NiCoRu2Sr4Si4 [P1] by MACE-MPA-0 (machine-learned potential) → transverse speed of sound in a polycrystal 2.290 km/s, elastic Debye temperature 262.2 K
C16H16N2Se4 [P-1], fixed C16H16N2S4 cell by DD-RSH-CAM → computed smallest direct gap 3.112 eV
MnNi3La2Si4 [P-4m2] by GGA-PBEsol → density of states within about 0.2 eV of the Fermi level 0.609 states/eV per atom, spin polarisation near the Fermi level 12.26 %, shear modulus (Hill average) 65.77 GPa, Young's modulus (Hill average) 166.0 GPa, elastic constant C11 212.3 GPa, elastic constant C12 46.85 GPa
MoF6 [Im-3m], at 6 GPa by vdW-DF2 → elastic constant C11 154.6 GPa, elastic constant C12 11.88 GPa, elastic constant C44 -13.26 GPa
bismuth disulfide [C2/m] by r²SCAN+rVV10 → volume 27 Å³ per atom
Hg4CdSeTe4 [Imm2] by GGA-PBEsol → computed band gap 0.0 eV
CrHf4C2N3 [I4mm] by OFR2 (remark: not the ground state; doubtful: the cell isn't fully relaxed) → density of states within about 0.2 eV of the Fermi level 0.544 states/eV per atom, largest spin moment on one atom 0.001 μB
InKO2 [R-3m] by optPBE-vdW → formation energy -1.5 eV per atom
ZnCo [Pmmn], fixed PdZn cell by HISS → net magnetic moment 0.9 μB per atom
Rh2Pd3 [R-3m], at 4 GPa by SG4 → volume 14 Å³ per atom
C18H15ClF3NO [P1] by LDA → mean electron effective mass 1.99 electron masses
Al2Au5Ca2 [P4/mmm], biaxially strained by -1% in the (100) plane by BLYP → volume 22 Å³ per atom
MgHg3STe3 [Pmm2] by GGA-PBEsol (remark: doubtful: differences from other cells or methods may come from unequal k-meshes, smearings or other settings) → bulk modulus 43 GPa
wurtzite-stannite CZGeSe by SOGGA11-X → computed band gap 2.8 eV [experimental value: Cu2ZnGeSe4 (tetragonal): band gap = 1.63 eV]
CdBeGe2P4 [I-4] by r²SCAN → hole mass (harmonic mean over directions) 0.247 m_e
Zr3HfO8 [Pmm2], +4.5% shear strain between [100] and [010] by rev-vdW-DF2 → mean electron effective mass 0.79 electron masses
Au2AgPSe4 [I-42m] by HSE → computed band gap 0.4 eV
CoCaS2O8 [C2/m], spiral order, spins rotating in 120° steps by HSE → computed band gap 5.0 eV
Ir3Sc4 [R-3m], +0.5% [11-20] uniaxial strain by GGA-PBEsol → density of states within about 0.2 eV of the Fermi level 0.576 states/eV per atom, energy relative to the unstrained cell 0.203 meV/atom, uniaxial stress, positive in tension 0.682 GPa
NiCo2Rh [Pmm2], biaxially strained by -0.75% in the (001) plane by GGA-PBEsol (remark: doubtful: the differences between the cells may be largely numerical noise or rounding) → magnetocrystalline anisotropy (positive for an easy axis) -0.016 meV/atom, magnetocrystalline anisotropy per volume (positive for an easy axis) -0.228 MJ/m³
Zn3Hg4MgSe8 [P3m1] by GW (G0W0@r²SCAN) → computed smallest direct gap 0.691 eV
CoSi4O10 [P4/ncc] by r²SCAN+D3(BJ) → net magnetic moment 0.2 μB per atom
CuPdV3 [I4mm], biaxially strained by +3% in the (001) plane by SCAN → density of states within about 0.2 eV of the Fermi level 0.798 states/eV per atom
PbTe2 [I4/mcm] by LDA → formation energy -0.2 eV per atom
Cs2TeO3 [P321] by GGA-PBEsol → shear modulus (Hill average) 7.18 GPa, Young's modulus (Hill average) 19.27 GPa, elastic constant C11 35.94 GPa, elastic constant C12 18.78 GPa, elastic constant C13 11.13 GPa
Te2O2SeS [Pm], biaxially strained by +1% in the (001) plane by rev-vdW-DF2 (remark: doubtful: it relaxed to a cell whose proportions differ from the given one's by over 8%) → hole mass (harmonic mean over directions) 0.547 m_e, median energy of the optical transitions 3.177 eV, energy relative to the unstrained cell 0.882 meV/atom, mean in-plane stress, positive in tension 0.820 GPa
AlAgIBr3 [P1] by BLYP (remark: doubtful: it includes the strain energy of another functional's geometry) → formation energy -1.0 eV per atom
Zn6SSe2Te3 [Amm2] by LDA → hole mass (harmonic mean over directions) 0.174 m_e
ordered Mg0.875Zn0.125 [P-6m2], -1% [1-100] uniaxial strain by HSE → volume 22 Å³ per atom
ZnAg4Sr [P-6m2], biaxially strained by +2% in the (0001) plane by r²SCAN+SOC (remark: doubtful) → density of states within about 0.2 eV of the Fermi level 0.409 states/eV per atom
CdGaCsCl6 [P312] by PET-OMAD-S (machine-learned potential) → bulk modulus 18 GPa
CuGaCl3Br [P1] by GGA-PBEsol → formation energy -0.9 eV per atom